First-principles data

We ran r2SCAN meta-GGA on CaSc₂O₄ in Cmcm and found that its lowest optical phonon at the zone centre (negative if imaginary) is 88.55 cm⁻¹, its mean lattice thermal conductivity at 300 K is 11.08 W/(m K) and its mean lattice thermal conductivity at 300 K with a single isotope of each element is 11.14 W/(m K).

When Zr4Mo4Al3Ga in Amm2 is calculated with PET-OMAD-S (machine-learned potential), the lowest optical phonon at the zone centre (negative if imaginary) is -72.64 cm⁻¹.

When TiSi₂C₃ in P6₃mc is calculated with DFT (PBEsol), the lowest optical phonon at the zone centre (negative if imaginary) is 49.45 cm⁻¹, the mean electronic relative permittivity is 11.40, the mean lattice thermal conductivity at 300 K is 118.3 W/(m K), the lattice thermal conductivity across the c axis at 300 K is 152.5 W/(m K), the lattice thermal conductivity along the c axis at 300 K is 49.86 W/(m K) and the mean lattice thermal conductivity at 300 K with a single isotope of each element is 133.0 W/(m K).

When CaLiPb in I4/mmm is calculated with PET-OMAD-S (machine-learned potential), the lowest optical phonon at the zone centre (negative if imaginary) is 46.20 cm⁻¹.

We ran DFT (PBEsol) on Li₂TlAsCl₆ in R3̄ and found that its lowest optical phonon at the zone centre (negative if imaginary) is 36.30 cm⁻¹, its mean electronic relative permittivity is 3.813, its long-wavelength refractive index (mean over directions) is 1.953 and its birefringence (extraordinary less ordinary index) is -0.011.

We ran DFT (PBEsol) on Y₂Se₃ in C2/m ((001) plane strained biaxially by +3%) and found that its lowest optical phonon at the zone centre (negative if imaginary) is 70.88 cm⁻¹.

When NbAu3 in P4/mmm is calculated with HSE06 hybrid DFT, the lowest optical phonon at the zone centre (negative if imaginary) is 65.50 cm⁻¹.

When Sn₂Si₃Ge₅ in R3m is calculated with GFN1-xTB (tight binding), the lowest optical phonon at the zone centre (negative if imaginary) is 27.74 cm⁻¹.

When Cs₂AuAs in Cmcm ((001) plane strained biaxially by -0.75%) is calculated with r2SCAN meta-GGA, the lowest optical phonon at the zone centre (negative if imaginary) is 30.28 cm⁻¹.

We ran MEAM (force field) on L12 MnNi₃ in Pm3̄m (+1% uniaxial deformation along [001]) and found that its lowest optical phonon at the zone centre (negative if imaginary) is 209.1 cm⁻¹.

When KCaScF₆ in P6̄ is calculated with PET-MAD-S 1.6 (machine-learned potential), the lowest optical phonon at the zone centre (negative if imaginary) is 84.97 cm⁻¹.

We ran r2SCAN meta-GGA on PdAuZn₁₀ in C2/m and found that its lowest optical phonon at the zone centre (negative if imaginary) is 49.88 cm⁻¹.